| Crystal | System | Functional | Remark | Log10 of an upper bound on the high-pressure rate constant in s⁻¹ (200 °C) | Log10 of an upper bound on the high-pressure rate constant in s⁻¹ (300 °C) | Log10 of an upper bound on the high-pressure rate constant in s⁻¹ (400 °C) |
|---|---|---|---|---|---|---|
| the gas-phase reaction Ti(GeH3)Cl3 → TiCl3 + GeH3 | - | a collision-limit estimate on ωB97M(2)//PBE0-D3(BJ) | not checked against measurements | -0.2 | 2.9 | 5.2 |
| gas-phase reaction Mo(NMe2)6 → Mo(NMe2)5 + NMe2 | - | a collision-limit estimate on ωB97M(2)//PBE0-D3(BJ) | not checked against measurements | -0.8 | 3.2 | 5.9 |
| the gas-phase reaction Hf(nBu)(NMe2)3 → Hf(NMe2)3 + nBu | - | a collision-limit estimate on ωB97M(2)//PBE0-D3(BJ) | not checked against measurements | -15.3 | -9.0 | -4.7 |
| gas-phase reaction CdF → Cd + F | - | a collision-limit estimate on CCSD(T)//PBE0-D3(BJ) | not checked against measurements | -11.2 | -6.8 | -3.6 |
| the gas-phase reaction GeCl2(SMe2) → GeCl2 + Me2S | - | a collision-limit estimate on ωB97M(2)//PBE0-D3(BJ) | not checked against measurements | 9.5 | 10.9 | 11.9 |
| gas-phase reaction Cu(acac)(PEt3) → Cu(acac) + PEt3 | acac: acetylacetonato | a collision-limit estimate on ωB97M(2)//PBE0-D3(BJ) | not checked against measurements | -3.6 | 0.3 | 3.0 |
| gas-phase reaction GaMe2(OtBu) → GaMe2 + OtBu | - | a collision-limit estimate on ωB97M(2)//PBE0-D3(BJ) | not checked against measurements | -25.9 | -18.0 | -12.5 |
| gas-phase reaction PH2Ph → PH2 + Ph | - | a collision-limit estimate on r2SCAN-D4//PBE0-D3(BJ) | not checked against measurements; a structure keeps a stray imaginary mode | -16.7 | -10.7 | -6.4 |